Within r2SCAN+rVV10, C4H10O in P1, No. 1 is found to have a band-gap shift per unit pressure of 241 meV/GPa, a computed hydrostatic deformation potential of the gap (dE_g/dlnV) of -2.66 eV, a computed rate of change of the minimum vertical gap with the natural logarithm of volume of -2.68 eV and a hydrostatic bulk modulus of 11.1 GPa.
Zn3SnS2F6 in P-3m1 was studied in r2SCAN, where its band-gap shift per unit pressure equals -28.1 meV/GPa, its computed hydrostatic deformation potential of the gap (dE_g/dlnV) equals 1.23 eV, its computed rate of change of the minimum vertical gap with the natural logarithm of volume equals 1.35 eV and its hydrostatic bulk modulus equals 43.6 GPa.
normal spinel Li2ZnCl4 was studied in r2SCAN, where its band-gap shift per unit pressure equals 62.9 meV/GPa, its computed hydrostatic deformation potential of the gap (dE_g/dlnV) equals -2.27 eV, its computed rate of change of the minimum vertical gap with the natural logarithm of volume equals -2.27 eV and its hydrostatic bulk modulus equals 36.1 GPa.
BaLa2In2S7 (barium lanthanum indium sulfide) in Pbam, No. 55 was studied in r2SCAN, where its band-gap shift per unit pressure equals -27.3 meV/GPa, its computed hydrostatic deformation potential of the gap (dE_g/dlnV) equals 1.53 eV, its computed rate of change of the minimum vertical gap with the natural logarithm of volume equals 1.53 eV and its hydrostatic bulk modulus equals 56.2 GPa.
La4Si2O7Se3 in I41/amd, No. 141 was studied in r2SCAN, where its band-gap shift per unit pressure equals 18.7 meV/GPa, its computed hydrostatic deformation potential of the gap (dE_g/dlnV) equals -1.97 eV, its computed rate of change of the minimum vertical gap with the natural logarithm of volume equals -1.88 eV and its hydrostatic bulk modulus equals 105 GPa.
Ba2CrN3 (barium chromium nitride) in P-1, No. 2 was studied in r2SCAN, where its band-gap shift per unit pressure equals -8.3 meV/GPa, its computed hydrostatic deformation potential of the gap (dE_g/dlnV) equals 0.67 eV, its computed rate of change of the minimum vertical gap with the natural logarithm of volume equals 0.48 eV and its hydrostatic bulk modulus equals 80.0 GPa.
NdHo3S6 in P21/m was studied in r2SCAN (remark: 4f levels left out), where its band-gap shift per unit pressure equals -37.2 meV/GPa, its computed hydrostatic deformation potential of the gap (dE_g/dlnV) equals 2.92 eV, its computed rate of change of the minimum vertical gap with the natural logarithm of volume equals 2.92 eV and its hydrostatic bulk modulus equals 78.5 GPa.
Within r2SCAN, pyrite-type PtP2 is found to have a band-gap shift per unit pressure of 30.8 meV/GPa, a computed hydrostatic deformation potential of the gap (dE_g/dlnV) of -5.90 eV, a computed rate of change of the minimum vertical gap with the natural logarithm of volume of -3.55 eV and a hydrostatic bulk modulus of 192 GPa.